First-principles data

Task: estimate the B3PW91 result for Y4AlGaN6 (space group C2/m) (remark: doubtful: it includes the strain energy of another functional's geometry).
Answer: energy relative to the composition-weighted average of Y2AlN3 and Y2GaN3 in their Immm forms -6.779 meV atom⁻¹